r2SCAN predicts that orthorhombic Ga2N4NiZr (Pmmm, #47) has a mean atomic volume of 12 A^3/atom.

r2SCAN+U predicts that monoclinic Cu4FeLu8Mn3O20 (Pm, #6) has a theoretical VBM–CBM gap of 1.2 eV.

r2SCAN+U predicts that Sr3NiO4 (R-3c) (remark: the magnetic order is undecided) has a highest magnetic moment on any atom of 1.46 Bohr magnetons, a saturation magnetization of 0.00 T and an energy of the lowest non-ferromagnetic order relative to the ferromagnetic state of 0.0 meV per magnetic atom.

r2SCAN+rVV10 predicts that rhombohedral Bi2Sb2Se3 (10-17) (R-3m, #166) has a surface energy γ of 0.6 J/m².

r2SCAN+U gives tetragonal cobalt difluoride (CoF2) (P4_2/mnm, #136) a largest altermagnetic splitting between spin-up and spin-down bands of 0.40 eV, an average AM spin splitting of 0.043 eV and an energy gain of the most stable altermagnetic configuration over the lowest non-altermagnetic one of 2.2 meV per magnetic atom.

r2SCAN+U predicts that spinel cobalt rhodium oxide has a bulk modulus of 201 GPa.

r2SCAN+rVV10 gives monoclinic Cu4Pd5Rb6S12 (C2/m, #12) a ΔH_f of -0.8 eV atom⁻¹.

r2SCAN+rVV10 predicts that GeSi2Se6 (Cmce) has a magnetization M of 0.0 Bohr magnetons per atom.

r2SCAN+U predicts that tetragonal MoNi2O6 (P4_2/mnm, #136) has a ΔH_f of -1.3 eV atom⁻¹.

G₀W₀@HSE06 with spin-orbit coupling predicts that orthorhombic As2AuHgNaSr (Pmma, #51) (start: HSE06) has a class margin from G₀W₀ quasiparticle energies of 0.50 eV, a signed inversion gap at the G0W0 level (negative when bands are inverted) of -0.50 eV and a lasting inversion energy from one-shot GW of -0.50 eV.

PBE0 predicts that Ni2FeSbO6 (R3) has a theoretical VBM–CBM gap of 4.1 eV.

r2SCAN predicts that tetragonal MnNi2 (I4_1/amd, #141) has a mean atomic volume of 12 A^3/atom.

r2SCAN+U gives tetragonal CsFeO2 (P4_2/mnm, #136) a ΔH_f of -1.7 eV atom⁻¹.

r2SCAN+U gives orthorhombic Co2O4V (Pmn2_1, #31) a highest magnetic moment on any atom of 2.55 Bohr magnetons, a saturation magnetization of 0.63 T and an energy of the lowest non-ferromagnetic order relative to the ferromagnetic state of -19 meV per magnetic atom. In the lab, Co2O4V (spinel, Fd-3m) shows a saturation moment per atom of 0.03 μB.

r2SCAN+rVV10 gives rhombohedral LiMnPb4S11Ta5 (R3m, #160) (remark: the magnetic order is undecided) a highest magnetic moment on any atom of 3.99 Bohr magnetons, a saturation magnetization of 0.00 T and a spin polarization ratio at the Fermi energy (absolute value) of 0.00 %.

PBEsol predicts that orthorhombic CoPd5Si3 (Amm2, #38) (remark: the magnetic order is undecided) has a highest magnetic moment on any atom of 0.83 Bohr magnetons, a saturation magnetization of 0.08 T, a spin polarization ratio at the Fermi energy (absolute value) of 40 % and an energy of the lowest non-ferromagnetic order relative to the ferromagnetic state of 4 meV per magnetic atom.